DFT results

## [SnF(OH)₂]- in aqueous media, trigonal pyramidal, singlet
B3LYP-D4/C-PCM with 12 explicit outer waters results
mean distance from tin to the coordinated fluorine atoms: 2.162 angstrom
average tin–hydroxide bond distance: 2.119 angstrom
number of H-bonds donated by the solute to the outer waters: 2
hydrogen-bond number N_HB (donor: outer waters, acceptor: solute): 6

## neutral complex [SnF₂(H₂O)] in water, trigonal pyramidal, singlet
B3LYP-D4/C-PCM with 12 explicit outer waters results
mean distance from tin to the coordinated fluorine atoms: 2.093 angstrom
average Sn–O_w bond distance: 2.211 angstrom
number of H-bonds donated by the solute to the outer waters: 2
hydrogen-bond number N_HB (donor: outer waters, acceptor: solute): 3